Computed values

Cs2SnS3 (space group C2/m)
functional: HSE06
calculated minimum direct band gap: 3.51 eV
calculated energy gap including spin-orbit interaction: 3.51 eV
calculated minimum vertical band gap in the presence of SOC: 3.51 eV

CsHgPdF5 (space group Imma)
functional: r²SCAN
calculated minimum direct band gap: 1.24 eV
calculated energy gap including spin-orbit interaction: 1.22 eV

rubidium cadmium fluoride (Rb4Cd3F10) (space group I4/mmm)
functional: HSE06
calculated minimum direct band gap: 6.71 eV
calculated energy gap including spin-orbit interaction: 5.43 eV

potassium scandium chloride (K3ScCl6) (space group P21/c)
functional: HSE06
calculated minimum direct band gap: 5.60 eV
calculated energy gap including spin-orbit interaction: 5.59 eV

SrCd3Ti4O12 (space group Im-3)
functional: HSE06
calculated minimum direct band gap: 3.60 eV
calculated energy gap including spin-orbit interaction: 3.59 eV

cesium silver cadmium fluoride (Cs3Ag2CdF9) (space group P-3m1)
functional: HSE06
calculated minimum direct band gap: 0.41 eV

BaPtP2O7 (space group Pnma)
functional: HSE06
calculated minimum direct band gap: 2.57 eV
calculated energy gap including spin-orbit interaction: 2.57 eV
calculated minimum vertical band gap in the presence of SOC: 2.57 eV

Rb8Sb2S (space group Immm)
functional: r²SCAN+rVV10
calculated minimum direct band gap: 0.82 eV
calculated energy gap including spin-orbit interaction: 0.69 eV